DFT results

Formula; Space group; Functional; Remark; Result
Ca4LaS5; I4/mmm; r2SCAN; metallic, and in good metals electrons carry most of the heat; "bulk/shear modulus ratio 1.52; longitudinal wave speed cL 6.20 km/s; vt 3.67 km/s; Debye velocity 4.07 km/s; Debye temperature (ΘD) 421 K; theoretical minimum κL 0.91 W/(m·K)"
cubic Laves phase HfCo2; -; r2SCAN with spin–orbit coupling; -; spin magnetisation 0.58 T